First-principles data

Within r²SCAN+SOC, BiIn3Cu4 (C2/c) (remark: doubtful: it includes the strain energy of another functional's geometry) is found to have an energy relative to the Pmm2 order of -1.924 meV/atom.
Within r²SCAN, InGaPAs (I-4m2) is found to have an energy relative to the Pmm2 order of 10.41 meV/atom.